Computed values

Crystal & Symmetry & Method & c$_{13}$ [GPa] & c$_{33}$ [GPa] & c$_{44}$ [GPa] & Poisson's ratio (Voigt–Reuss–Hill average) & Longitudinal sound speed in the polycrystalline material [km s⁻¹] & Polycrystalline shear wave velocity [km s⁻¹] \\
\hline
Li$_{4}$SnS$_{4}$ (lithium orthothiostannate) & I$\bar{4}$2m, #121 & WC & 14.81 & 14.45 & 7.94 & 0.285 & 3.669 & 2.012 \\